{"compound": "orthorhombic Ti3ZrRu4", "space_group": "Pmmm", "method": "HSE06", "ΔEf [eV per atom]": -0.94}
{"compound": "orthorhombic NH4At", "space_group": "Imm2", "method": "LDA+SOC", "remark": "doubtful: it includes the strain energy of another functional's geometry", "ΔEf [eV per atom]": -0.50}
{"compound": "half-Heusler ZrRhBi", "method": "r2SCAN", "ΔEf [eV per atom]": -0.84}
{"compound": "orthorhombic Co2Al2SnSi", "space_group": "Imma", "method": "MACE-MPA-0 (machine-learned potential)", "ΔEf [eV per atom]": -0.30}
{"compound": "orthorhombic RuRhPtAl3", "space_group": "Amm2", "method": "vdW-DF-cx", "remark": "doubtful: it includes the strain energy of another functional's geometry", "ΔEf [eV per atom]": -0.96}
{"compound": "tetragonal BaRh2GaAs", "space_group": "I4mm", "method": "r2SCAN", "ΔEf [eV per atom]": -0.88}
{"compound": "rhombohedral LuAgSeTe", "space_group": "R-3m", "method": "PBEsol", "ΔEf [eV per atom]": -0.95}
{"compound": "tetragonal Zn4CdS3Se2", "space_group": "I4mm", "method": "optB88-vdW", "remark": "doubtful: it includes the strain energy of another functional's geometry", "ΔEf [eV per atom]": -0.58}
{"compound": "Mg4ZnS2Se3", "space_group": "Imm2", "method": "r2SCAN", "ΔEf [eV per atom]": -1.40}
{"compound": "orthorhombic NiBiSe", "space_group": "Pmn2_1", "method": "r2SCAN", "ΔEf [eV per atom]": -0.25}
{"compound": "Rb2SiCl6", "space_group": "Fm-3m", "method": "MS2", "ΔEf [eV per atom]": -1.66}
{"compound": "triclinic TaVSe5", "space_group": "P-1", "method": "LDA", "remark": "doubtful: it includes the strain energy of another functional's geometry", "ΔEf [eV per atom]": -0.52}